Calculated properties

(001)Si/SiO2 structure (model no. 3), Si atom (bonded to 1 H at 1.59 Å and 3 Si at 2.33 to 2.34 Å; bonded to the added H; 8.6 Å into the Si from the interface) at interstitial H (charge +1; 8.3 Å into the Si from the interface) in a stack; HSE06 ΔSCF (remark: atoms' shifts narrowly missed their lab check; one small model of the interface; the frozen core made Si's shifts 12% too large in test molecules); core-level Si 2p binding-energy shift (relative to the same atom without the defect): 1.12 eV